Calculated properties

amorphous SiO2 with 2.1 OSiMe3 and 2.1 OH per nm², recoil ejection of CH3 from the surface, kick along the outward normal to the group CH3 as a whole, which has 1 C-Si bond to the surface and whose C lies 0.92 Å below the highest atom, 1.45 nm² cell at 0 K, one trajectory after a recoil of 4.962 eV by r²SCAN molecular dynamics (remark: a learned potential made the glass) → sphere-integrated magnetic moment on the CH₃ fragment after 6.7 fs 0.00 Bohr magnetons, sphere-integrated magnetic moment on the CH₃ fragment after 14.48 fs 0.00 Bohr magnetons, sphere-integrated magnetic moment on the CH₃ fragment after 25.83 fs 0.00 Bohr magnetons, sphere-integrated magnetic moment on the CH₃ fragment after 40.74 fs 0.37 Bohr magnetons, sphere-integrated magnetic moment on the CH₃ fragment after 63.24 fs 0.42 Bohr magnetons